{"formula": "Mg2IrCu", "sg": "#225", "xc": "r2SCAN", "average QTAIM charge of Mg [e]": 1.59, "average QTAIM charge of Ir [e]": -2.51, "average QTAIM charge of Cu [e]": -0.68}
{"formula": "Y2CoGaC", "sg": "#123", "xc": "r2SCAN", "average QTAIM charge of Y [e]": 1.66, "average QTAIM charge of Co [e]": -0.11, "average QTAIM charge of Ga [e]": -1.49, "average QTAIM charge of C [e]": -1.71}
{"formula": "LaInSn6", "sg": "#123", "xc": "r2SCAN", "average QTAIM charge of La [e]": 1.35, "average QTAIM charge of In [e]": 0.21, "average QTAIM charge of Sn [e]": -0.26}
{"formula": "Na2SrCeBr8", "sg": "#10", "xc": "r²SCAN+rVV10", "average QTAIM charge of Na [e]": 0.88, "average QTAIM charge of Sr [e]": 1.60, "average QTAIM charge of Ce [e]": 2.06, "average QTAIM charge of Br [e]": -0.68}
{"formula": "CaYTeSe", "sg": "#160", "xc": "r²SCAN+rVV10", "average QTAIM charge of Ca [e]": 1.41, "average QTAIM charge of Y [e]": 1.72, "average QTAIM charge of Te [e]": -1.50, "average QTAIM charge of Se [e]": -1.63}
{"formula": "CaRhAuSi2", "sg": "#119", "xc": "r2SCAN", "average QTAIM charge of Ca [e]": 1.42, "average QTAIM charge of Rh [e]": -0.80, "average QTAIM charge of Au [e]": -1.11, "average QTAIM charge of Si [e]": 0.24}
{"formula": "V10Ge6N", "sg": "#162", "xc": "r2SCAN", "average QTAIM charge of V [e]": 0.92, "average QTAIM charge of Ge [e]": -1.25, "average QTAIM charge of N [e]": -1.71}
{"formula": "Ba2Zn4In3Ge", "sg": "#115", "xc": "r2SCAN", "average QTAIM charge of Ba [e]": 1.23, "average QTAIM charge of Zn [e]": -0.23, "average QTAIM charge of In [e]": -0.30, "average QTAIM charge of Ge [e]": -0.64}
{"formula": "PrCuSi", "sg": "#194", "xc": "r2SCAN", "average QTAIM charge of Pr [e]": 1.58, "average QTAIM charge of Cu [e]": -0.55, "average QTAIM charge of Si [e]": -1.03}
{"formula": "PuOs3B2", "sg": "#191", "xc": "r2SCAN", "average QTAIM charge of Pu [e]": 1.36, "average QTAIM charge of Os [e]": -0.29, "average QTAIM charge of B [e]": -0.25}
{"formula": "Y4SnAsTe2", "sg": "#10", "xc": "r²SCAN+rVV10", "average QTAIM charge of Y [e]": 1.72, "average QTAIM charge of Sn [e]": -2.00, "average QTAIM charge of As [e]": -1.96, "average QTAIM charge of Te [e]": -1.45}
{"formula": "CoRh2Ga8", "sg": "C2/m", "xc": "r2SCAN", "average QTAIM charge of Co [e]": -0.54, "average QTAIM charge of Rh [e]": -0.83, "average QTAIM charge of Ga [e]": 0.27}
{"formula": "CaFeSn(PO4)3", "sg": "#161", "xc": "r²SCAN+U", "average QTAIM charge of Ca [e]": 1.70, "average QTAIM charge of Fe [e]": 2.09, "average QTAIM charge of Sn [e]": 2.77, "average QTAIM charge of P [e]": 3.91, "average QTAIM charge of O [e]": -1.52}
{"formula": "SrRhPt2Ga4", "sg": "R-3m", "xc": "r2SCAN", "average QTAIM charge of Sr [e]": 1.38, "average QTAIM charge of Rh [e]": -0.53, "average QTAIM charge of Pt [e]": -1.22, "average QTAIM charge of Ga [e]": 0.40}
{"formula": "Fe2WAl", "sg": "#225", "xc": "r2SCAN", "average QTAIM charge of Fe [e]": -0.84, "average QTAIM charge of W [e]": -0.04, "average QTAIM charge of Al [e]": 1.72}
{"formula": "ScPd7Au4", "sg": "P-1", "xc": "r2SCAN", "average QTAIM charge of Sc [e]": 1.69, "average QTAIM charge of Pd [e]": -0.14, "average QTAIM charge of Au [e]": -0.18}